First-principles data

## Ag3Ni3TeO8 (space group C2/m), neutral Ag vacancy defect (Vac_Ag) (site 2 of 2), 30-atom cell
r²SCAN+rVV10 results
remark: doubtful: the average over energy may be far from the value at the Fermi level itself, and can even change the other way
spin polarization P close to the Fermi level: 88.75 %

## LaCu2BiO2Te2 (space group P4mm), neutral Te vacancy defect (Vac_Te) (site 2 of 2), 32-atom cell
hybrid DFT (HSE06) results
calculated largest spacing between adjacent energy levels near the Fermi level: 0.569 eV
calculated energy separation between the highest filled and lowest empty states: 0.569 eV

## Fe2Co3Ge (space group P-3m1), (10-10) surface, 3.4 Å film
hybrid DFT (HSE06) results
remark: doubtful
work function Φ: 3.86 eV

## silver indium selenide (AgInSe2) (space group Pna21), (010) surface, 17.1 Å film
TASK results
ionization potential (IP): 5.71 eV

## ordered Ga0.5Al0.5Sb (space group Pca21), (110) surface, 10.6 Å film
hybrid DFT (HSE06) results
remark: doubtful: it includes the strain energy of another functional's geometry
surface energy: 0.74 J m-2

## GaAl2As2Sb (space group P1), neutral Ga on the As site (Ga_As) (site 2 of 4), 48-atom cell
DFT (LDA) results
remark: doubtful
total spin moment per cell: 0.498 Bohr magnetons
maximum site-projected spin moment: 0.142 Bohr magnetons

## Ca3Mg6SbP2As3 (space group P31m)
HLE17 results
directionally averaged hole effective mass (harmonic mean): 0.363 m₀

## Sc2PdCuAl4 (space group Amm2), Nb incorporated on the Sc sublattice (Nb_Sc) (next to 10 Al and 3 Cu), 1 in 8
DFT-PBEsol results
density of states N(E) averaged over approximately E_F ± 0.4 eV: 0.409 states/eV per atom

## ordered In0.25Ga0.75P0.75Sb0.25 (space group Pmm2), neutral In vacancy defect (Vac_In), 32-atom cell
TM results
calculated largest spacing between adjacent energy levels near the Fermi level: 0.447 eV
calculated energy separation between the highest filled and lowest empty states: 0.000 eV

## Pd7Cu (space group Fm-3m), neutral Cu vacancy defect (Vac_Cu), 32-atom cell
optB88-vdW results
remark: doubtful
density of states N(E) averaged over approximately E_F ± 0.4 eV: 1.405 states/eV per atom

## TaMnTe2, neutral Te on the Mn site (Te_Mn) in a sheet, 32-atom cell
hybrid DFT (HSE06) results
remark: doubtful: the k-mesh, or the interpolation on it, may be too coarse
total spin moment per cell: 15.04 Bohr magnetons

## HgGaSbTe (space group R3m)
HISS results
calculated largest spacing between adjacent energy levels near the Fermi level: 0.662 eV
calculated energy separation between the highest filled and lowest empty states: 0.662 eV